cubic boron monoarsenide (F-43m), Y substitutional on B, neutral, Y relaxed off the site, like an interstitial beside a vacancy by HSE (remark: from a small supercell, whose images affect the defect strongly) => Y–As distance for the 3 nearest As atoms among the neighbors of Y and of its initial site 2.48 angstrom, Y–As bond-stretching force constant k (3 closest As among the neighbours of Y and of its original site) 15.0 eV/Å², Y–B distance for the 3 nearest B atoms among the neighbors of Y and of its initial site 2.67 angstrom, Y–B bond-stretching force constant k (3 closest B among the neighbours of Y and of its original site) 2.6 eV/Å², Y–As distance (4th nearest As among the neighbors of Y and of its original site) 2.94 angstrom, Y–As stretching force constant for the 4th nearest As among the neighbors of Y and of its initial site 3.3 eV/Å²